First-principles data

crystal & symmetry & system & theory & remark & result \\
\hline
HfO2(100) surface & Pmn2_1, #31 & 5.1 Å film & r²SCAN & - & ionization potential (IP) 5.30 eV \\
BeZnTe2 & P-4m2 & neutral Zn vacancy, 32-atom cell & r²SCAN & doubtful: the moment doesn't fit the electron count, so bands are partly filled on this k-mesh & cell spin magnetic moment 0.889 μB; largest atomic spin magnetic moment 0.088 μB \\
hexagonal NbB2 & - & neutral C interstitial, 24-atom cell, Nb-rich & AM05 & doubtful: it includes the strain energy of another functional's geometry & formation enthalpy 6.01 eV \\
Na5WNO4 & Cmc2_1, #36 & Si dopant on a N site, 1 in 4 & r²SCAN & - & unit-cell parameter a 9.815 Å; lattice constant b 5.969 Å; lattice parameter c 10.59 Å; mean dopant–nearest-neighbour distance 2.352 Å; relative change in volume per atom 4.155 % \\
rock-salt CrN(001) surface & Fm-3m, #225 & 18.2 Å film & r2SCAN+rVV10 & not the ground state & DOS within ~0.2 eV of EF 0.308 states/eV per atom; spin polarization near the Fermi level 76.81 %; largest atomic spin magnetic moment 2.941 μB \\
Cu3Al5 & C2/m, #12 & - & EAM (force field) & - & volume 13.4 Å³ per atom \\
InGaAl2O6(100) surface & C2/c, #15 & 8.0 Å film & r2SCAN+D3(BJ)-ATM & - & electron affinity 4.95 eV \\
SnGe5(001) surface & P2_1/m, #11 & 10.1 Å film, hydrogen-capped & rev-vdW-DF2 & - & WF 4.62 eV \\
Nb2Zr2B3 & C2/m, #12 & - & PET-OMAD-S (machine-learned potential) & - & Debye temperature from elastic constants 507.2 K \\
Y6Al2C(111) surface & Fm-3m, #225 & 16.6 Å film & HSE & - & WF 3.65 eV \\
CoPdHf3Si4 & Cm & - & r²SCAN & - & Co–neighbour distance averaged over the 4 closest atoms 2.278 Å; Pd–neighbour distance averaged over the 4 closest atoms 2.414 Å \\
PuI3 & Cmcm, #63 & 2D sheet, 2 layers & HSE06+D3(BJ) & - & ionization potential (IP) 6.47 eV \\
B-Ta2O5 & C2/c, #15 & Cd dopant on a Ta site, 1 in 8 & r2SCAN+rVV10 & - & ΔE_sub 12.56 eV \\
TaW3SSe7 & Pm, #6 & neutral interstitial Se, 24-atom cell & vdW-DF2 & doubtful: the cells may differ in a second way, such as a distortion that only some of them made, so their differences needn't come from the stated change & DOS within ~0.4 eV of EF 0.261 states/eV per atom \\
MgRuFeP2 & I-4m2 & - & r²SCAN & - & DOS within ~0.4 eV of EF 0.504 states/eV per atom \\
Sr6Pt2Au & P-31m & - & PET-OMat-S (machine-learned potential) & - & formation energy -0.63 eV per atom \\
Cs3KNiO4 & Cm & - & LDA & doubtful: it includes the strain energy of another functional's geometry & formation energy -1.45 eV per atom \\
ScHfAu4 & C2/m & (010) surface, 3.5 Å film & HSE & - & calculated band gap 0.00 eV \\
TiMoVO6(100) surface & P4_2nm, #102 & 7.0 Å film & GGA-PBEsol & doubtful & E_surf 0.93 J m⁻² \\
W2CoPt & I4/mmm & (100) surface, 5.6 Å film & EV93 & - & WF 3.97 eV \\
Hf2IrAl3 & R-3m, #166 & neutral Ir monovacancy, 24-atom cell, from the pure elements & SCAN & doubtful: it includes the strain energy of another functional's geometry & formation enthalpy 4.13 eV \\
LiYbPb & - & (11-20) film, about 10 Å thick, with Au for the outermost Li & GGA-PBEsol & - & ⟨dNN⟩ 2.863 Å; thickness between the outermost atoms 7.843 Å; distance from a substituted site to the nearest host atom in the film 2.840 Å \\
WMoGeSi3 & Cmcm & (010) surface, 4.0 Å film & r²SCAN & - & E_surf 2.14 J m⁻² \\
Sc5Rh6Ga & Immm & - & TPSS & - & DOS within ~0.4 eV of EF 0.340 states/eV per atom \\